Relaxed structures from a DFT study of one impact of a neutral 5 eV Cl atom on bare Cu(111); incident along the normal, on a line that passes 0.71 Å from Cu at the top and 1.90 Å from Cu at the top

They can include metastable forms, forms that only their symmetry keeps from distorting, and reference structures, such as a clean host or a free molecule. Many lattices were held, and may come from another functional. Learned potentials proposed many of the starting structures, and made any amorphous part.

A slab after an impact (1 Cl and 155 Cu atoms), relaxed in r2SCAN with the first 31 atoms held:
156
Lattice="13.0813 5.035 0 -10.9011 8.8113 0 0 0 22.2" pbc="T T F"
Cu 0.727 1.259 2
Cu -1.453 2.518 2
Cu 2.907 2.518 2
Cu -3.634 3.776 2
Cu 0.727 3.776 2
Cu 5.087 3.776 2
Cu 9.448 3.776 2
Cu -5.814 5.035 2
Cu -1.454 5.035 2
Cu 2.907 5.035 2
Cu 7.267 5.035 2
Cu 11.628 5.035 2
Cu -3.634 6.294 2
Cu 0.727 6.294 2
Cu 5.087 6.294 2
Cu 9.448 6.294 2
Cu -5.814 7.552 2
Cu -1.454 7.552 2
Cu 2.907 7.552 2
Cu 7.267 7.553 2
Cu -7.994 8.811 2
Cu -3.634 8.811 2
Cu 0.727 8.811 2
Cu 5.087 8.811 2
Cu -5.814 10.07 2
Cu -1.453 10.07 2
Cu 2.907 10.07 2
Cu -3.634 11.329 2
Cu 0.727 11.329 2
Cu 5.087 11.329 2
Cu 2.907 12.587 2
Cu -0.734 1.262 4.082
Cu -2.908 2.522 4.083
Cu 1.449 2.517 4.081
Cu 5.821 2.52 4.081
Cu -0.724 3.787 4.083
Cu 3.63 3.778 4.081
Cu 7.993 3.775 4.083
Cu -2.904 5.031 4.084
Cu 1.456 5.037 4.083
Cu 5.806 5.03 4.08
Cu 10.178 5.035 4.08
Cu -5.081 6.299 4.081
Cu -0.733 6.298 4.088
Cu 3.631 6.302 4.084
Cu 7.993 6.294 4.077
Cu -7.264 7.547 4.079
Cu 1.449 7.547 4.088
Cu -2.906 7.552 4.082
Cu 5.814 7.55 4.084
Cu -9.448 8.812 4.079
Cu -5.092 8.812 4.081
Cu -0.724 8.814 4.088
Cu 3.629 8.81 4.081
Cu 7.987 8.818 4.081
Cu -7.268 10.075 4.079
Cu -2.905 10.061 4.083
Cu 1.453 10.066 4.082
Cu 5.811 10.064 4.081
Cu -0.736 11.325 4.084
Cu 3.631 11.33 4.082
Cu 1.451 12.58 4.082
Cu 2.174 1.26 6.154
Cu -0.004 2.521 6.157
Cu 4.354 2.516 6.155
Cu -2.183 3.791 6.169
Cu 2.178 3.786 6.159
Cu 6.538 3.776 6.153
Cu -4.362 5.034 6.155
Cu -0.002 5.036 6.171
Cu 4.361 5.037 6.156
Cu 8.711 5.032 6.153
Cu 13.079 5.035 6.155
Cu -6.545 6.296 6.156
Cu -2.174 6.302 6.171
Cu 2.166 6.298 6.171
Cu 6.535 6.3 6.153
Cu 10.896 6.295 6.153
Cu -8.722 7.549 6.154
Cu -4.357 7.547 6.159
Cu 4.344 7.546 6.168
Cu -0.002 7.552 6.178
Cu 8.722 7.551 6.153
Cu -6.537 8.816 6.154
Cu -2.185 8.808 6.171
Cu 2.176 8.815 6.169
Cu 6.539 8.81 6.154
Cu -4.361 10.071 6.156
Cu -0.002 10.057 6.169
Cu 4.361 10.066 6.157
Cu -2.173 11.322 6.168
Cu 2.172 11.326 6.16
Cu -0.007 12.587 6.155
Cu 0.719 1.256 8.231
Cu -1.459 2.512 8.228
Cu 2.904 2.517 8.229
Cu -3.635 3.775 8.23
Cu 0.716 3.777 8.235
Cu 5.084 3.783 8.228
Cu 9.44 3.776 8.229
Cu -5.811 5.029 8.229
Cu 2.903 5.029 8.232
Cu 7.268 5.035 8.228
Cu 11.617 5.034 8.227
Cu -3.645 6.295 8.233
Cu 5.087 6.296 8.23
Cu 9.438 6.298 8.229
Cu 7.26 7.548 8.23
Cu -5.815 7.556 8.23
Cu -7.999 8.812 8.232
Cu -3.63 8.818 8.236
Cu 5.087 8.814 8.229
Cu -5.816 10.074 8.231
Cu 2.907 10.065 8.235
Cu -3.642 11.331 8.227
Cu 0.727 11.334 8.232
Cu 5.093 11.329 8.231
Cu 2.908 12.586 8.23
Cu -1.446 5.05 8.282
Cu 0.725 6.306 8.281
Cu -1.45 7.545 8.282
Cu 2.889 7.552 8.279
Cu 0.716 8.808 8.278
Cu -1.443 10.056 8.277
Cu -0.735 1.259 10.312
Cu -2.924 2.509 10.309
Cu 1.453 2.504 10.308
Cu 5.818 2.52 10.31
Cu -0.731 3.743 10.309
Cu 3.646 3.758 10.311
Cu 7.986 3.789 10.307
Cu -2.929 5.02 10.308
Cu 1.479 4.993 10.299
Cu 5.81 5.029 10.31
Cu 10.173 5.039 10.308
Cu -5.109 6.288 10.312
Cu 3.654 6.282 10.306
Cu 7.989 6.293 10.312
Cu -2.958 7.547 10.301
Cu 5.823 7.547 10.311
Cu -7.271 7.552 10.312
Cu -9.444 8.817 10.312
Cu -5.105 8.814 10.309
Cu 3.66 8.829 10.307
Cu 7.983 8.812 10.311
Cu -7.266 10.07 10.311
Cu -2.93 10.083 10.308
Cu 1.476 10.117 10.298
Cu 5.813 10.068 10.312
Cu 3.64 11.342 10.31
Cu -0.73 11.356 10.308
Cu 1.459 12.612 10.31
Cu -0.75 6.244 10.4
Cu 1.508 7.556 10.393
Cu -0.753 8.851 10.39
Cl -0.005 7.558 12.247
